Formula; Symmetry; Functional; κ_lat along the a axis at 300 K from the phonon Boltzmann equation in r2SCAN [W/mK]; κL along b at 300 K (r2SCAN, phonon BTE) [W/mK]; c-axis lattice thermal conductivity at 300 K from the Boltzmann transport equation with r2SCAN [W/mK]; Phonon mean-free-path at a normalised accumulated thermal conductivity of 0.5 at 300 K (Peierls–Boltzmann equation, r²SCAN) [nm]; Average lattice thermal conductivity κL at 300 K without isotope scattering (Boltzmann transport equation, r2SCAN) [W/mK]; τ_4ph⁻¹/τ_tot⁻¹ for heat-carrying modes (r2SCAN-BTE, T = 300 K) [%]
Y2MgSe4; Fd-3m; r²SCAN; 5.96; 5.96; 5.96; 94.7; 6.04; 9.3
HgCdTe2; R3m; r²SCAN+rVV10; 1.18; 1.18; 0.91; 14.4; 1.09; 44.1
cubic strontium indate; Fd-3m, #227; r²SCAN; 9.71; 9.71; 9.71; 83.7; 9.73; 3.4
tetragonal NaRbTe; P4/nmm, #129; r²SCAN+rVV10; 2.14; 2.14; 1.39; 18.0; 1.91; 23.0